DFT results

the reaction AlH(CH3)2Cl* → AlH(CH3)2* + Cl* on Al/Ru-terminated RuAl(110) by harmonic transition-state theory on rev-vdW-DF2 (remark: this method missed its lab check on barriers; the saddle is mainly another motion than the bond's breaking; further bonds break past the saddle) → log10 kf(200 °C) in s⁻¹ 13.0, log10 kf(300 °C) in s⁻¹ 13.1, log10 kf(400 °C) in s⁻¹ 13.1, log10 of the reverse rate coefficient in s⁻¹ per surface site at 300 °C, for unit coverages of the reacting species 8.3
the reaction Hf(NH3)CpCl2* → HfCpCl2* + NH3* on Hf/N-terminated HfN(100) by harmonic transition-state theory on rev-vdW-DF2 (remark: this method missed its lab check on barriers) → log10 kf(200 °C) in s⁻¹ 11.9, log10 kf(300 °C) in s⁻¹ 12.2, log10 kf(400 °C) in s⁻¹ 12.4, log10 of the reverse rate coefficient in s⁻¹ per surface site at 300 °C, for unit coverages of the reacting species 4.7
reaction Ru(CH2CHCHCH2)(PhEt)* + O* → Ru(CH2CHCHCH)(PhEt)* + OH* on Ru(10-15) precovered with 5.9 O per nm², 1.69 nm² cell, PhEt: ethylbenzene by harmonic transition-state theory on r²SCAN+rVV10//rev-vdW-DF2 (remark: the same calculation in rev-vdW-DF2 missed its lab check on clean surfaces' barriers; the layer rearranges into a higher form than its reference, and a lower one may exist; the search may have missed a lower arrangement of the layer; may be too fast, as any rise to the separated fragments isn't counted) → log10 of the forward rate constant in site⁻¹ s⁻¹ at 200 °C and unit coverages 1.7, log10 of the forward rate constant in site⁻¹ s⁻¹ at 300 °C and unit coverages 3.6, log10 of the forward rate constant in site⁻¹ s⁻¹ at 400 °C and unit coverages 5.0
ligand loss from Pt(acac)(CH3C(O)CHC(CH2)O)* to give Pt(acac)* and CH3C(O)CHC(CH2)O* on Pt(111), acac: acetylacetonate by harmonic transition-state theory on RPBE//rev-vdW-DF2 (remark: DFT didn't follow the whole path; the saddle is mainly another motion than the bond's breaking) → log10 kf(200 °C) in s⁻¹ 9.2, log10 kf(300 °C) in s⁻¹ 10.3, log10 kf(400 °C) in s⁻¹ 11.1, log10 of the reverse rate coefficient in s⁻¹ per surface site at 300 °C, for unit coverages of the reacting species 2.9